DFT results

Compound	Case	Method	Remark	Result
4-layer WSe2 with AbA BcB CaC AbA stacking	bottom-up stacking notation, uppercase anions, clamped-ion calculation with symmetric dual-gate doping and 300 K carriers	DFT-LDA	not checked against measurements	layer-resolved carrier fraction (layer 1 from the bottom, n_e = 0.3×10¹³ cm⁻²) 0.31; layer-resolved carrier fraction (layer 2 from the bottom, n_e = 0.3×10¹³ cm⁻²) 0.40; layer-resolved carrier fraction (layer 3 from the bottom, n_e = 0.3×10¹³ cm⁻²) 0.23; layer-resolved carrier fraction (layer 4 from the bottom, n_e = 0.3×10¹³ cm⁻²) 0.06; layer-resolved carrier fraction (layer 1 from the bottom, n_e = 1×10¹³ cm⁻²) 0.31; layer-resolved carrier fraction (layer 2 from the bottom, n_e = 1×10¹³ cm⁻²) 0.38
α-In2Se3-structured bilayer In2S3 with cation coordination 6-4-4-6 and site sequence AcBbA BcCaB from bottom to top	bottom-up stacking notation, uppercase anions, clamped-ion calculation with symmetric dual-gate doping and 300 K carriers	rev-vdW-DF2	not checked against measurements	layer-resolved carrier fraction (layer 1 from the bottom, n_e = 0.3×10¹³ cm⁻²) 0.48; layer-resolved carrier fraction (layer 2 from the bottom, n_e = 0.3×10¹³ cm⁻²) 0.52; layer-resolved carrier fraction (layer 1 from the bottom, n_e = 1×10¹³ cm⁻²) 0.48; layer-resolved carrier fraction (layer 2 from the bottom, n_e = 1×10¹³ cm⁻²) 0.52; layer-resolved carrier fraction (layer 1 from the bottom, n_e = 3×10¹³ cm⁻²) 0.48; layer-resolved carrier fraction (layer 2 from the bottom, n_e = 3×10¹³ cm⁻²) 0.52
parallel-stacked bilayer InSe in the AbbA BccB configuration	bottom-up stacking notation, uppercase anions, clamped-ion calculation with symmetric dual-gate doping and 300 K carriers	DFT-LDA	not checked against measurements	layer-resolved carrier fraction (layer 1 from the bottom, n_e = 0.3×10¹³ cm⁻²) 0.48; layer-resolved carrier fraction (layer 2 from the bottom, n_e = 0.3×10¹³ cm⁻²) 0.52; layer-resolved carrier fraction (layer 1 from the bottom, n_e = 1×10¹³ cm⁻²) 0.49; layer-resolved carrier fraction (layer 2 from the bottom, n_e = 1×10¹³ cm⁻²) 0.51; layer-resolved carrier fraction (layer 1 from the bottom, n_e = 3×10¹³ cm⁻²) 0.49; layer-resolved carrier fraction (layer 2 from the bottom, n_e = 3×10¹³ cm⁻²) 0.51
R-type MoSe2/WSe2 heterobilayer (MoSe2 on top) with AbA BcB stacking	site order bottom to top, uppercase = anion, coherently strained layers, symmetric double-gate doping, T_el = 300 K, fixed ions	DFT-LDA	not checked against measurements	layer-resolved carrier fraction (layer 1 from the bottom, n_e = 0.3×10¹³ cm⁻²) 0.38; layer-resolved carrier fraction (layer 2 from the bottom, n_e = 0.3×10¹³ cm⁻²) 0.62; layer-resolved carrier fraction (layer 1 from the bottom, n_e = 1×10¹³ cm⁻²) 0.39; layer-resolved carrier fraction (layer 2 from the bottom, n_e = 1×10¹³ cm⁻²) 0.61; layer-resolved carrier fraction (layer 1 from the bottom, n_e = 3×10¹³ cm⁻²) 0.40; layer-resolved carrier fraction (layer 2 from the bottom, n_e = 3×10¹³ cm⁻²) 0.60